| Compound | Symmetry | Case | Method | Remark | Result |
|---|---|---|---|---|---|
| S adatom on free-standing monolayer TiS₃ | - | - | HSE06 hybrid DFT | such values missed their lab check | transition level above valence band (+1/0) 0.43 eV; transition level below conduction band (+1/0) 0.66 eV; transition level relative to the vacuum level (+1/0) -5.34 eV |
| MoI adsorbed on Si-terminated hexagonal MoSi2(10-11) | - | - | RPBE//rev-vdW-DF2 | the same calculation in rev-vdW-DF2 missed its lab check | formation energy (against Mo(s), HI(g) and H2(g)) -0.98 eV |
| Ru₆ScP₄ | P6̄m2 | r2SCAN-relaxed structure | r2SCAN + Boltzmann transport with a constant mean free path | not checked against measurements | transverse orbital magnetoresistance Δρ/ρ (averaged over three axes, with field times mean free path at 100 T nm) 1.6 %; transverse orbital magnetoresistance Δρ/ρ (averaged over three axes, with field times mean free path at 1000 T nm) 47 %; longitudinal orbital magnetoresistance Δρ/ρ (averaged over three axes, with field times mean free path at 100 T nm) 0.94 %; longitudinal orbital magnetoresistance Δρ/ρ (averaged over three axes, with field times mean free path at 1000 T nm) 25 % |
| GaN(0001) 2×2 (N adatoms, H-covered) | - | reaction GaCl3(g) + H* → GaCl2* + HCl(g) (exchange with a surface group; the molecule's Cl atom bonds to the surface group's H atom, and the rest of the molecule stays on the surface) at a surface N adatom, 1.05 nm² surface cell | transition-state theory on ωB97M-V//r2SCAN+rVV10 | not checked against measurements; the products lie above the transition state; the saddle may be that of another motion | log10 of the rate constant of crossing the barrier in s⁻¹ (from the adsorbed state, 700 °C) -3.0; log10 of the rate constant of crossing the barrier in s⁻¹ (from the adsorbed state, 900 °C) -0.1; log10 of the rate constant of crossing the barrier in s⁻¹ (from the adsorbed state, 1100 °C) 2.0 |